When BaGa [P-1] is calculated with PBEsol, the elastic-constant Debye temperature T<sub>D</sub> is 170.5 K.
When tetragonal Sr<sub>3</sub>Sc<sub>2</sub>O<sub>6</sub> [I4/mmm] is calculated with PBEsol, the elastic-constant Debye temperature T<sub>D</sub> is 458.2 K.
We ran PBEsol on V3Pb [Cmcm] and found that its elastic-constant Debye temperature T<sub>D</sub> is 326.5 K.
When tetragonal FeCu<sub>2</sub>Al<sub>4</sub> [I4/mmm] is calculated with MACE-MPA-0 (machine-learned potential), the elastic-constant Debye temperature T<sub>D</sub> is 500.9 K.
We ran GFN1-xTB (tight binding) on orthorhombic Al<sub>5</sub>NPAs<sub>3</sub> [Imm2] and found that its elastic-constant Debye temperature T<sub>D</sub> is 358.0 K.
We ran PBEsol on cementite-type Cr<sub>3</sub>C and found that its elastic-constant Debye temperature T<sub>D</sub> is 728.5 K.
When orthorhombic Zr<sub>2</sub>Ti<sub>2</sub>Zn [Cmmm] (at the lattice parameters of Zr<sub>2</sub>Ti<sub>2</sub>Ag) is calculated with r2SCAN, the elastic-constant Debye temperature T<sub>D</sub> is 308.5 K.
When trigonal MgZn<sub>2</sub>SeTe<sub>2</sub> [P3m1] is calculated with r2SCAN, the elastic-constant Debye temperature T<sub>D</sub> is 228.4 K.